4H-silicon carbide, Cl-on-C substitution, 4H polytype, charge +2, spin 1/2, on the hexagonal site of C, about Cs symmetry, nucleus: C with 4 Si at 1.83 to 1.90 Å, 1.83 Å from the atom with the most spin, mean of 2 alike | r2SCAN on HSE06 geometries (remark: in a test radical the isotropic part was over 25% off the all-electron value) | isotropic ¹³C hyperfine coupling a: 18.7 MHz | axial ¹³C hyperfine coupling b (A∥ = a + 2b): 2.40 MHz
alpha-alumina, C–vacancy complex (C(Al)–V(Al)), charge -1, spin 1/2, about C1 symmetry, nucleus: C with 3 O at 1.28 to 1.29 Å, part of the defect, 2.88 Å from the atom with the most spin | PBEsol on HSE06 geometries | isotropic ¹³C hyperfine coupling a: -0.12 MHz | axial ¹³C hyperfine coupling b (A∥ = a + 2b): 0.45 MHz | net spin on the atom (in its Voronoi cell): 0.000 electrons
cubic carbon (Fd-3m, no. 227), substitutional O atom, charge -1, spin 1/2, about Cs symmetry, nucleus: C with 4 C at 1.47 to 1.55 Å, 1.47 Å from the atom with the most spin, mean of 2 alike | r2SCAN on HSE06 geometries (remark: in a test radical the isotropic part was over 25% off the all-electron value) | isotropic ¹³C hyperfine coupling a: -24.5 MHz | axial ¹³C hyperfine coupling b (A∥ = a + 2b): 1.06 MHz
low quartz (silica), C-on-O substitution, charge -1, spin 1/2, about C1 symmetry, nucleus: C with 2 Si at 1.74 Å, part of the defect and with the most spin | DD-PBE0 on HSE06 geometries | isotropic ¹³C hyperfine coupling a: 52.6 MHz | axial ¹³C hyperfine coupling b (A∥ = a + 2b): 63.6 MHz | net spin on the atom (in its Voronoi cell): 0.811 electrons